Q: What does PBEsol ΔSCF on r2SCAN+rVV10 geometries give for a surface O atom (bonded to 2 Ga, and to Zn of the adsorbate; 1.8 Å below the adsorbate-free surface's top heavy atom; one of 2 alike) beside the adsorbed product of the step O-H* + O-ZnEt* → (O)2Zn* + C2H6 (earlier: ZnEt2 binds at O-H and loses Et as C2H6) on hydroxylated β-Ga2O3(010) (5.8 terminal OH/nm², 5.8 bridging OH/nm²) (surface concentration Γ = 0.73 nm⁻²) (remark: its lab check passed, but had no case like this; the product may have lower forms)?
A: The binding energy Eb of the oxygen 1s level with respect to the vacuum level of the surface without adsorbates (calibrated to one measured line) is 535.43 eV and the O 1s CLS relative to the substrate component is -0.35 eV.

Q: What does HSE06 ΔSCF on r2SCAN+rVV10 geometries give for an O atom (bonded to C, and to Ti of the surface; accepting an H bond from O) of intact adsorbed acetylacetone (enol) on hydroxylated anatase TiO2(001), with 4.7 terminal OH per nm² (coverage 0.78 per nm²) (remark: the real surface's full reconstruction is left out)?
A: The binding energy Eb of the oxygen 1s level with respect to the vacuum level of the surface without adsorbates (calibrated to one measured line) is 537.60 eV and the O 1s CLS relative to the substrate component is 1.85 eV.